First-principles data

When Fe₇Ni₃ in #12 is calculated with r2SCAN, the bulk modulus B_0 is 186 GPa. When Ba3PdSb2 in Pnma is calculated with r2SCAN, the bulk modulus B_0 is 32 GPa. When Ca₅Si₃ in #140 is calculated with r2SCAN, the bulk modulus B_0 is 43 GPa. When BaAu in Pnma is calculated with r2SCAN, the bulk modulus B_0 is 34 GPa.